DFT results

tetragonal In2PSb (P-4m2), P-4m2 order with 33% unlike pairs / PBE+D3 (remark: doubtful: it includes the strain energy of another functional's geometry) / formation energy: -0.13 eV/atom
VSnS4 (C2/m) / DFT (PBE) (remark: doubtful: it includes the strain energy of another functional's geometry) / formation energy: -0.53 eV/atom
tetragonal NiMo (P4/mmm) / DFT-LDA (remark: doubtful: it includes the strain energy of another functional's geometry) / formation energy: 0.00 eV/atom
tetragonal In4GaNAs4 (I-4m2) / DFT (PBEsol) / formation energy: -0.08 eV/atom